Relaxed structures from a DFT study of N2H4 adsorbed on bare hexagonal La2O3(0001)

They can include metastable forms and reference structures, such as a clean host or a free molecule. Learned potentials proposed many of the starting structures, and made any amorphous part.

A slab (H4La36N2O54), relaxed in r2SCAN+rVV10 with the first 45 atoms held:
96
Lattice="11.7859 0 0 -5.893 10.2069 0 0 0 27" pbc="T T F"
O 1.963 1.134 5
O 5.891 1.134 5
O 9.82 1.134 5
O -0.001 4.536 5
O 3.927 4.536 5
O 7.856 4.536 5
O -1.966 7.938 5
O 1.963 7.938 5
O 5.891 7.938 5
La -0.001 2.267 5.603
La 3.928 2.267 5.603
La 7.856 2.267 5.603
La -1.965 5.67 5.603
La 1.963 5.67 5.603
La 5.892 5.67 5.603
La -3.93 9.072 5.603
La -0.001 9.072 5.603
La 3.928 9.072 5.603
O 3.926 0 7.106
O 7.855 0 7.106
O 11.784 0 7.106
O 1.962 3.402 7.106
O 5.891 3.402 7.106
O 9.819 3.402 7.106
O -0.002 6.805 7.106
O 3.926 6.805 7.106
O 7.855 6.805 7.106
La 1.96 1.131 8.585
La 5.888 1.131 8.585
La 9.817 1.131 8.585
La -0.005 4.533 8.585
La 3.924 4.533 8.585
La 7.853 4.533 8.585
La -1.969 7.936 8.585
La 1.96 7.936 8.585
La 5.888 7.936 8.585
O -0.004 2.265 9.241
O 3.924 2.265 9.241
O 7.853 2.265 9.241
O -1.968 5.668 9.241
O 1.96 5.668 9.241
O 5.889 5.668 9.241
O -3.933 9.07 9.241
O -0.004 9.07 9.241
O 3.924 9.07 9.241
O 1.956 1.133 11.028
O 5.894 1.13 11.032
O 9.815 1.133 11.031
O -0.002 4.531 11.023
O 3.922 4.535 11.013
O 7.853 4.53 11.033
O -1.967 7.937 11.025
O 1.959 7.937 11.027
O 5.889 7.936 11.03
La -0.007 2.267 11.687
La 3.925 2.27 11.682
La 7.855 2.265 11.691
La -1.963 5.667 11.679
La 1.963 5.666 11.68
La 5.88 5.663 11.676
La -3.931 9.073 11.678
La -0.004 9.069 11.684
La 3.922 9.071 11.687
O 5.86 3.41 13.144
O 3.915 0.001 13.164
O -1.954 3.426 13.163
O 1.973 3.405 13.155
O -3.924 6.807 13.172
O -0.008 6.794 13.164
O 3.921 6.791 13.15
O 1.962 10.181 13.176
O 5.898 10.191 13.173
La 7.855 4.55 14.643
La 5.904 7.93 14.643
La 1.966 1.129 14.655
La 5.882 1.128 14.667
La 9.817 1.131 14.714
La -0.005 4.54 14.658
La 3.924 4.534 14.664
La -1.974 7.933 14.672
La 1.95 7.933 14.662
O 7.825 2.296 15.233
O 0.023 2.281 15.275
O 3.925 2.265 15.278
O -1.969 5.668 15.294
O 1.96 5.67 15.274
O 5.89 5.669 15.269
O 3.939 9.019 15.298
O -3.932 9.072 15.292
O -0.015 9.065 15.26
H 3.64 9.347 17.268
N 9.764 1.085 17.428
H 9.153 1.842 17.712
H 10.702 1.28 17.766
N 3.33 10.06 17.93
H 3.698 9.856 18.853

A slab (H4La36N2O54), relaxed in r2SCAN+rVV10 with the first 45 atoms held:
96
Lattice="11.7859 0 0 -5.893 10.2069 0 0 0 27" pbc="T T F"
O 1.963 1.134 5
O 5.891 1.134 5
O 9.82 1.134 5
O -0.001 4.536 5
O 3.927 4.536 5
O 7.856 4.536 5
O -1.966 7.938 5
O 1.963 7.938 5
O 5.891 7.938 5
La -0.001 2.267 5.603
La 3.928 2.267 5.603
La 7.856 2.267 5.603
La -1.965 5.67 5.603
La 1.963 5.67 5.603
La 5.892 5.67 5.603
La -3.93 9.072 5.603
La -0.001 9.072 5.603
La 3.928 9.072 5.603
O 3.926 0 7.106
O 7.855 0 7.106
O 11.784 0 7.106
O 1.962 3.402 7.106
O 5.891 3.402 7.106
O 9.819 3.402 7.106
O -0.002 6.805 7.106
O 3.926 6.805 7.106
O 7.855 6.805 7.106
La 1.96 1.131 8.585
La 5.888 1.131 8.585
La 9.817 1.131 8.585
La -0.005 4.533 8.585
La 3.924 4.533 8.585
La 7.853 4.533 8.585
La -1.969 7.936 8.585
La 1.96 7.936 8.585
La 5.888 7.936 8.585
O -0.004 2.265 9.241
O 3.924 2.265 9.241
O 7.853 2.265 9.241
O -1.968 5.668 9.241
O 1.96 5.668 9.241
O 5.889 5.668 9.241
O -3.933 9.07 9.241
O -0.004 9.07 9.241
O 3.924 9.07 9.241
O 1.946 1.143 11.046
O 5.882 1.125 11.028
O -0.005 4.513 11.042
O 3.934 4.536 11.025
O 7.841 4.553 10.996
O -1.955 7.941 11.037
O 1.952 7.933 11.023
O 5.895 7.912 10.995
O 9.826 1.136 11.07
La -0.001 2.265 11.725
La 3.921 2.269 11.683
La 7.843 2.296 11.67
La -1.973 5.66 11.688
La 1.959 5.662 11.681
La 5.895 5.669 11.671
La 3.944 9.045 11.67
La -3.944 9.068 11.689
La 0.001 9.07 11.68
O 5.907 3.4 13.148
O 9.681 3.483 13.121
O 5.884 10.032 13.114
O 3.917 0.02 13.206
O 2.021 3.443 13.168
O -3.896 6.831 13.178
O 0.03 6.778 13.205
O 3.913 6.81 13.159
O 1.951 10.199 13.185
La 9.724 1.077 14.566
La 3.971 4.559 14.609
La 5.886 1.127 14.67
La 2.012 1.156 14.726
La 0.017 4.545 14.719
La 7.883 4.53 14.671
La -1.972 7.939 14.681
La 1.958 7.917 14.68
La 5.904 7.971 14.674
O -0.093 2.208 14.945
O 5.914 5.684 15.248
O 3.967 2.308 15.293
O 7.845 2.257 15.298
O -1.945 5.673 15.324
O 2.019 5.671 15.345
O -3.918 9.098 15.339
O -0.007 9.064 15.293
O 3.914 9.068 15.307
H 1.895 4.143 17.031
H 0.39 1.789 17.202
N 1.289 2.24 17.333
N 1.034 3.652 17.26
H 0.697 4.018 18.146
H 1.672 1.978 18.237

A slab (H4La36N2O54), relaxed in r2SCAN+rVV10 with the first 45 atoms held:
96
Lattice="11.7859 0 0 -5.893 10.2069 0 0 0 27" pbc="T T F"
O 1.963 1.134 5
O 5.891 1.134 5
O 9.82 1.134 5
O -0.001 4.536 5
O 3.927 4.536 5
O 7.856 4.536 5
O -1.966 7.938 5
O 1.963 7.938 5
O 5.891 7.938 5
La -0.001 2.267 5.603
La 3.928 2.267 5.603
La 7.856 2.267 5.603
La -1.965 5.67 5.603
La 1.963 5.67 5.603
La 5.892 5.67 5.603
La -3.93 9.072 5.603
La -0.001 9.072 5.603
La 3.928 9.072 5.603
O 3.926 0 7.106
O 7.855 0 7.106
O 11.784 0 7.106
O 1.962 3.402 7.106
O 5.891 3.402 7.106
O 9.819 3.402 7.106
O -0.002 6.805 7.106
O 3.926 6.805 7.106
O 7.855 6.805 7.106
La 1.96 1.131 8.585
La 5.888 1.131 8.585
La 9.817 1.131 8.585
La -0.005 4.533 8.585
La 3.924 4.533 8.585
La 7.853 4.533 8.585
La -1.969 7.936 8.585
La 1.96 7.936 8.585
La 5.888 7.936 8.585
O -0.004 2.265 9.241
O 3.924 2.265 9.241
O 7.853 2.265 9.241
O -1.968 5.668 9.241
O 1.96 5.668 9.241
O 5.889 5.668 9.241
O -3.933 9.07 9.241
O -0.004 9.07 9.241
O 3.924 9.07 9.241
O 1.957 1.13 11.023
O 5.889 1.129 11.025
O 9.821 1.134 11.027
O -0.002 4.534 11.031
O 3.922 4.535 11.032
O 7.853 4.534 11.03
O -1.967 7.937 11.026
O 1.956 7.932 11.033
O 5.89 7.937 11.013
La -0.002 2.267 11.687
La 3.921 2.261 11.678
La 7.855 2.262 11.678
La -1.967 5.669 11.686
La 1.959 5.666 11.691
La 5.889 5.678 11.676
La -3.936 9.067 11.68
La -0.005 9.07 11.684
La 3.928 9.067 11.682
O 3.948 6.821 13.144
O 7.846 6.811 13.149
O 3.919 0.003 13.165
O 7.861 0.005 13.164
O 1.976 3.374 13.162
O 5.888 3.389 13.173
O 9.801 3.397 13.172
O -0.026 6.811 13.175
O 5.887 10.189 13.155
La 3.938 4.524 14.642
La 7.841 4.524 14.643
La 1.966 1.129 14.657
La 5.89 1.139 14.671
La 9.812 1.127 14.656
La -0.005 4.534 14.712
La -1.966 7.947 14.662
La 1.96 7.943 14.668
La 5.888 7.937 14.665
O 2 5.676 15.234
O -0.004 2.235 15.274
O 3.925 2.266 15.294
O 7.855 2.265 15.293
O -2.02 5.68 15.298
O 5.889 5.667 15.268
O -3.931 9.069 15.274
O -0.002 9.082 15.258
O 3.923 9.07 15.279
H -1.57 5.797 17.266
N -0.009 4.616 17.423
H 0.957 4.76 17.694
H -0.315 3.714 17.78
N -0.786 5.717 17.915
H -1.131 5.525 18.85

A slab (H4La36N2O54), relaxed in r2SCAN+rVV10 with the first 45 atoms held:
96
Lattice="11.7859 0 0 -5.893 10.2069 0 0 0 27" pbc="T T F"
O 1.963 1.134 5
O 5.891 1.134 5
O 9.82 1.134 5
O -0.001 4.536 5
O 3.927 4.536 5
O 7.856 4.536 5
O -1.966 7.938 5
O 1.963 7.938 5
O 5.891 7.938 5
La -0.001 2.267 5.603
La 3.928 2.267 5.603
La 7.856 2.267 5.603
La -1.965 5.67 5.603
La 1.963 5.67 5.603
La 5.892 5.67 5.603
La -3.93 9.072 5.603
La -0.001 9.072 5.603
La 3.928 9.072 5.603
O 3.926 0 7.106
O 7.855 0 7.106
O 11.784 0 7.106
O 1.962 3.402 7.106
O 5.891 3.402 7.106
O 9.819 3.402 7.106
O -0.002 6.805 7.106
O 3.926 6.805 7.106
O 7.855 6.805 7.106
La 1.96 1.131 8.585
La 5.888 1.131 8.585
La 9.817 1.131 8.585
La -0.005 4.533 8.585
La 3.924 4.533 8.585
La 7.853 4.533 8.585
La -1.969 7.936 8.585
La 1.96 7.936 8.585
La 5.888 7.936 8.585
O -0.004 2.265 9.241
O 3.924 2.265 9.241
O 7.853 2.265 9.241
O -1.968 5.668 9.241
O 1.96 5.668 9.241
O 5.889 5.668 9.241
O -3.933 9.07 9.241
O -0.004 9.07 9.241
O 3.924 9.07 9.241
O 1.945 1.143 11.047
O 5.881 1.126 11.025
O -0.004 4.513 11.04
O 3.933 4.539 11.026
O 7.839 4.552 10.995
O -1.955 7.943 11.038
O 1.952 7.935 11.025
O 5.898 7.913 10.995
O 9.826 1.136 11.07
La -0.003 2.268 11.726
La 3.921 2.269 11.681
La 7.842 2.295 11.67
La -1.972 5.659 11.689
La 1.957 5.663 11.682
La 5.896 5.67 11.67
La 3.945 9.046 11.67
La -3.943 9.068 11.688
La 0.001 9.072 11.681
O 9.673 3.479 13.118
O 5.889 10.033 13.116
O 3.92 0.031 13.209
O 5.897 3.393 13.152
O 2.015 3.451 13.169
O -3.89 6.822 13.178
O 0.026 6.781 13.204
O 3.922 6.815 13.157
O 1.949 10.201 13.185
La 9.721 1.08 14.565
La 3.973 4.562 14.602
La 2.009 1.143 14.721
La 5.876 1.134 14.677
La 0.038 4.543 14.734
La 7.89 4.53 14.673
La -1.966 7.93 14.681
La 1.959 7.926 14.679
La 5.902 7.968 14.672
O -0.095 2.209 14.943
O 5.917 5.683 15.246
O 3.951 2.316 15.311
O 7.841 2.258 15.301
O -1.934 5.666 15.331
O 2.023 5.683 15.334
O -3.916 9.087 15.334
O -0.008 9.068 15.295
O 3.916 9.072 15.307
H 2.061 3.938 17.032
H 0.354 1.735 17.187
N 1.152 3.54 17.244
N 1.284 2.113 17.331
H 0.849 3.942 18.128
H 1.634 1.823 18.24

A slab (H4La36N2O54), relaxed in r2SCAN+rVV10 with the first 45 atoms held:
96
Lattice="11.7859 0 0 -5.893 10.2069 0 0 0 27" pbc="T T F"
O 1.963 1.134 5
O 5.891 1.134 5
O 9.82 1.134 5
O -0.001 4.536 5
O 3.927 4.536 5
O 7.856 4.536 5
O -1.966 7.938 5
O 1.963 7.938 5
O 5.891 7.938 5
La -0.001 2.267 5.603
La 3.928 2.267 5.603
La 7.856 2.267 5.603
La -1.965 5.67 5.603
La 1.963 5.67 5.603
La 5.892 5.67 5.603
La -3.93 9.072 5.603
La -0.001 9.072 5.603
La 3.928 9.072 5.603
O 3.926 0 7.106
O 7.855 0 7.106
O 11.784 0 7.106
O 1.962 3.402 7.106
O 5.891 3.402 7.106
O 9.819 3.402 7.106
O -0.002 6.805 7.106
O 3.926 6.805 7.106
O 7.855 6.805 7.106
La 1.96 1.131 8.585
La 5.888 1.131 8.585
La 9.817 1.131 8.585
La -0.005 4.533 8.585
La 3.924 4.533 8.585
La 7.853 4.533 8.585
La -1.969 7.936 8.585
La 1.96 7.936 8.585
La 5.888 7.936 8.585
O -0.004 2.265 9.241
O 3.924 2.265 9.241
O 7.853 2.265 9.241
O -1.968 5.668 9.241
O 1.96 5.668 9.241
O 5.889 5.668 9.241
O -3.933 9.07 9.241
O -0.004 9.07 9.241
O 3.924 9.07 9.241
O 1.96 1.131 11.03
O 5.89 1.132 11.026
O 9.816 1.133 11.025
O -0.001 4.535 11.027
O 3.926 4.535 11.031
O 7.848 4.532 11.032
O -1.966 7.937 11.013
O 1.958 7.934 11.024
O 5.889 7.933 11.033
La -0.006 2.268 11.677
La 3.926 2.266 11.687
La 7.852 2.264 11.684
La -1.969 5.672 11.681
La 1.963 5.669 11.687
La 5.887 5.667 11.691
La -3.924 9.065 11.677
La -0.008 9.069 11.68
La 3.919 9.069 11.679
O -3.904 6.813 13.144
O -1.965 10.193 13.149
O 11.772 0.003 13.173
O -1.958 3.402 13.165
O 1.95 3.387 13.172
O 5.887 3.376 13.175
O -0.017 6.808 13.155
O 3.91 6.828 13.162
O 1.963 10.197 13.164
La 1.945 1.125 14.643
La 5.887 7.952 14.642
La 5.9 1.128 14.662
La 9.824 1.128 14.671
La -0.01 4.531 14.655
La 3.925 4.534 14.714
La 7.86 4.53 14.667
La -1.968 7.936 14.664
La 1.962 7.942 14.657
O 5.917 5.698 15.233
O 3.91 2.215 15.297
O -0.004 2.267 15.293
O 7.864 2.261 15.259
O -1.969 5.667 15.278
O 1.934 5.683 15.274
O -3.934 9.07 15.268
O -0.004 9.072 15.274
O 3.925 9.069 15.293
H 4.218 2.541 17.267
N 3.986 4.486 17.428
H 4.596 5.244 17.709
H 3.049 4.678 17.773
N 4.532 3.256 17.925
H 4.173 3.051 18.852
